Q: What does r²SCAN+D3(BJ) give for L12 Rh3Hf(111) (film thickness 11.2 Å)?
A: The DOS within ~0.2 eV of E_F is 0.924 states/eV per atom.

Task: estimate the PBE+D3(BJ) result for MoWSe3Te (P2/m, No. 10).
Answer: calculated band-gap energy 0.69 eV

Q: What does DFT-PBEsol give for Pt2STe (P2_1/m, No. 11)?
A: The formation energy is -0.32 eV/atom.

Task: estimate the DFT (LDA) result for Si2CN4(100) (Aea2, No. 41) (film thickness 11.0 Å) (remark: doubtful: it includes the strain energy of another functional's geometry).
Answer: surface formation energy 1.50 J m⁻²

Q: What does DFT-PBEsol give for WTaTi2N2(110) (P4mm, No. 99) (film thickness 8.6 Å)?
A: The DOS within ~0.2 eV of E_F is 0.529 states/eV per atom.

Task: estimate the r²SCAN+D4 result for InF3(11-20) (R-3c, No. 167) (film thickness 5.4 Å).
Answer: ionization potential (IP) 10.14 eV

Q: What does PET-OMat-S (machine-learned potential) give for Ni2Au3Al3 (P4mm)?
A: The volume per atom is 14.9 Å3/atom.

Task: estimate the hybrid DFT (HSE06) result for an isolated sheet of BiSnSbSe4 (R3m, No. 160) (2 monolayers) (remark: doubtful).
Answer: conduction band minimum below the vacuum level 5.06 eV

Task: estimate the PBE0@PBE result for LaSi2NbO8(100) (I-4m2, No. 119) (film thickness 10.4 Å).
Answer: calculated E_g (direct) 5.085 eV

Task: estimate the rev-vdW-DF2 result for an isolated sheet of SnPbS2 (P2_1/m, No. 11) (2 monolayers) (remark: doubtful).
Answer: effective mass of electrons 1.45 m_0

Q: What does DFT-PBE give for Cd3MgO4(010) (Amm2, No. 38) (film thickness 8.7 Å)?
A: The conduction band minimum below the vacuum level is 5.32 eV.

Experiment gives AgGaTe2 (I-42d) a band gap of 1.31 eV (chalcopyrite, 300 K, direct).
Task: estimate the DFT (LDA) result for AgGaTe2 (I-42d).
Answer: calculated band-gap energy 0.00 eV

Q: What does PET-OMat-S (machine-learned potential) give for a neutral Si vacancy (site 5 of 14) in SnSi7 (Pm) (32-atom cell, Sn-rich)?
A: The defect formation enthalpy ΔH_f is 1.82 eV.

Q: What does DFT-PBEsol give for Sb at the Mg position (site 1 of 3) in Mg3PAs (Pm, No. 6) (1 of 18 replaced)?
A: The substitution energy E_sub is 3.00 eV.

Task: estimate the MACE-MPA-0 (machine-learned potential) result for Ga2InP3 (Imm2, No. 44).
Answer: formation energy -0.35 eV/atom

Q: What does DFT (LDA) give for Sb at the Ge position (6-fold site) in Ge3Si3N8 (Imm2, No. 44) (1 of 6 replaced) (remark: doubtful: it includes the strain energy of another functional's geometry)?
A: The substitution energy E_sub is 3.87 eV.

Q: What does DFT (r2SCAN) give for a neutral native O interstitial in Al2Ga2GeO8 (C2/m, No. 12) (39-atom supercell, referenced to the pure elements)?
A: The defect formation enthalpy ΔH_f is 2.65 eV.

Task: estimate the revPBE+D3 result for Sr2Cl2BrI (R3m).
Answer: volume per atom 34.9 Å3/atom

Q: What does GFN1-xTB (tight binding) give for a neutral Ge vacancy defect (3-fold site) in SnSi4C3Ge2 (P3m1, No. 156) (30-site supercell)?
A: The DOS within ~0.4 eV of E_F is 0.148 states/eV per atom.

Task: estimate the DFT (LDA) result for SnRh(001) (P2_13, No. 198) (film thickness 5.1 Å).
Answer: average nearest-neighbor distance 2.604 angstrom, height difference between the highest and lowest nuclei in the film 3.430 angstrom and min. internuclear distance 2.565 angstrom

Q: What does DFT-PBE give for Ga3PSb2(010) (Imm2, No. 44) (film thickness 6.3 Å)?
A: The surface formation energy is 0.51 J m⁻².

Q: What does optB88-vdW give for an isolated sheet of GaTe (R3m, No. 160) (2 monolayers)?
A: The hole eff. mass (directional harmonic avg.) is 1.284 m_0.

In experiments on SnSe2 (P-3m1), the electron affinity is 5.18 eV (n-type).
Q: What does HSEsol give for an isolated sheet of 1T-SnSe2 (2 monolayers)?
A: The conduction band minimum below the vacuum level is 5.25 eV.

Q: What does DFT (LDA) give for hexagonal NiSe(10-10) (P6_3/mmc, No. 194) (film thickness 6.3 Å)?
A: The vacuum work function is 5.19 eV.